DFT results

compound & symmetry & functional & result \\
\hline
Pb2Hg2STe3 & R3m & HSE06 & calculated bandgap energy 0.29 eV \\
Ga4GeP2Se & I-42m & SevenNet-0 (machine-learned potential) & GH 20.15 GPa; polycrystalline Young's modulus (Hill) 54.03 GPa; c11 73.75 GPa; c12 45.22 GPa; c13 46.37 GPa; c33 86.16 GPa \\